DFT results

1. ordered W₀.₅Mo₀.₅S₀.₅Se₁.₅ in #31, two-dimensional (2D) nanosheet, number of layers: 4: PBE+D3(BJ) hole mass (harmonic mean over directions) 1.037 m_e
2. NaCr₂S₄ in #10, (110) surface plane, thickness t = 9.0 Å: PBE mean distance to the nearest neighbour 2.378 Å, distance between the film's outermost nuclei 8.008 Å, shortest distance between two atoms 2.236 Å
3. ordered CoSi₀.₂₅Ge₀.₇₅ in #146, Ga at the Si position (Ga_Si), substitution level 1/4: PET-OMAD-S (machine-learned potential) substitution energy 0.5 eV
4. In4AlSb5 in Cm, neutral In vacancy (site 1 of 4), 30-atom cell: PBE (remark: doubtful: the moment doesn't fit the electron count, so bands are partly filled on this k-mesh) net spin moment of the cell 0.772 μB, largest spin moment on one atom 0.045 μB
5. Pb₄SnTe₅ in #12: PBE calculated band gap 0.5 eV [experimental value: Pb0.8Sn0.2Te (alloy, Fm-3m): band gap 0.21 eV (300 K, p-type, near-surface region, from extrapolation of capacitance curve, electrolyte capacitance-voltage)]
6. rock-salt hafnium mononitride in #225, (001) surface plane, thickness t = 11.4 Å: r²SCAN (remark: doubtful: it includes the strain energy of another functional's geometry) surface energy 1.6 J/m²
7. hexagonal-diamond germanium, (0001) surface plane, H-capped slab of thickness 13.2 Å: rSCAN calculated smallest direct gap 0.361 eV
8. orthorhombic lanthanum dititanate in #36: r²SCAN lattice constant a 3.909 Å, lattice constant b 25.59 Å, lattice constant c 5.579 Å
9. ScAgGe in #189, (10-10) surface plane, thickness t = 15.7 Å: PBEsol work function 4.3 eV
10. TiNbSi₄ in #22: MACE-MPA-0 (machine-learned potential) volume 14 Å³ per atom
11. rhombohedral antimony, neutral vacancy (V_Sb), periodic cell with 32 atoms: PBEsol mean outward shift of the defect site's first shell of neighbours -0.051 Å, largest shift of a host atom 0.190 Å
12. AlGa5N6 in P31m, (10-10) surface, 4.8 Å film: HSE06@PBE electron affinity 3.9 eV
13. ordered Pt₂Ge₀.₂₅Si₀.₇₅ in #10: PBEsol lattice constant a 4.102 Å, lattice constant b 5.572 Å, lattice constant c 8.202 Å
14. CsTlPb₂Br₆ in #31: PBE density 5.312 g/cm³, mean distance to the nearest neighbour 3.116 Å, lattice constant a 4.593 Å, lattice constant b 9.983 Å, lattice constant c 16.79 Å, mean distance from Cs to its 9 nearest neighbours 3.830 Å
15. D019 yttrium trialuminide: LAK density of states within about 0.4 eV of the Fermi level 0.305 states/eV per atom
16. CoSO in #156, two-dimensional (2D) nanosheet, number of layers: 3: PBE+D3(BJ) cleavage energy 0.6 J/m²
17. CaLiAs in #189: PET-OMat-S (machine-learned potential) volume 21 Å³ per atom
18. TaVN₂ in #174: LDA formation energy -1.8 eV per atom
19. Hg4TeSe3 in P-43m: SevenNet-l3i5 (machine-learned potential) formation energy -0.2 eV per atom
20. Cd₂ZnS₃ in #5, (100) surface plane, thickness t = 6.0 Å: PBE electron affinity 3.7 eV
21. Hf3Zn2CoGa3 in P-6: PBEsol density of states within about 0.4 eV of the Fermi level 0.478 states/eV per atom
22. delafossite AgInO2 in R-3m, Sn substituting for In, 1 in 7: r²SCAN+rVV10 substitution energy 0.3 eV
23. GaF3 in Pm-3m: PBE+D3(BJ) calculated band gap 3.9 eV [experimental value: GaF3 (R-3c): band gap 9.8 eV]
24. ordered Mg₀.₅Cd₀.₅Te in #156, (11-20) surface plane, thickness t = 6.9 Å: HSE06@PBE calculated smallest direct gap 2.917 eV